{"compound": "BaTiTe2H2", "space_group": "Pmm2", "system": "neutral H vacancy (2-fold site), under +0.75% of biaxial strain in the (100) plane (on the ordered crystal's own axes), 24-atom cell, from the pure elements", "method": "PET-OMat-S (machine-learned potential)", "formation enthalpy [eV]": -0.32}
{"compound": "BaPbO3", "space_group": "Imma", "system": "neutral Pb vacancy, 30-atom cell, from the pure elements", "method": "SevenNet-l3i5 (machine-learned potential)", "formation enthalpy [eV]": 6.60}
{"compound": "SnSiS2Se2", "space_group": "C2, no. 5", "system": "neutral antisite Si on the Sn sublattice, 30-atom supercell at +3% (001) epitaxial strain ({110} in tetragonal indexing), pure-element chemical potentials", "method": "DFT (PBE)", "formation enthalpy [eV]": -0.52}
{"compound": "wurtzite AlN", "system": "neutral Al vacancy, -1.5% biaxial (0001) strain, 36-atom supercell, N-rich conditions", "method": "PET-OMat-S (machine-learned potential)", "formation enthalpy [eV]": 6.63}
{"compound": "FeSi-type CoSi", "system": "neutral Co vacancy, supercell of 32 atoms, under cobalt-rich conditions", "method": "DFT (PBE)", "formation enthalpy [eV]": 1.41}
{"compound": "VNiSi", "space_group": "F-43m", "system": "neutral Ni-on-V antisite, 24-atom cell, from the pure elements", "method": "DFT (PBE)", "formation enthalpy [eV]": -0.02}
{"compound": "Mo2S3Se", "space_group": "P-3m1", "system": "neutral Se interstitial, 36-atom cell, from the pure elements", "method": "PET-OMat-S+D3(BJ) (machine-learned potential)", "formation enthalpy [eV]": 2.07}
{"compound": "CsKPdBr4", "space_group": "Pmmm", "system": "neutral Br vacancy, 28-atom cell, from the pure elements", "method": "DFT (PBE)", "formation enthalpy [eV]": 1.98}